First-principles data

crystal; symmetry; functional; result
KAlTe2; I4/mcm; r2SCAN+rVV10; volume per atom 31.7 Å3/atom
YBr2Cl; C2/m; diffusion Monte Carlo on cohesion (with LDA's fixed nodes, against r2SCAN+rVV10); DMC correction to E_coh 0.05 eV per atom
Nb3H2; C2/m; r²SCAN; "density ρ 7.81 g/cm^3; decomposition energy (negative if stable) 12 meV/atom; cohesive energy per atom 5.02 eV per atom; N(EF) 0.40 per eV per atom"
Hf6Zn7 (10-14); R-3m; r²SCAN; surface energy 1.90 J/m²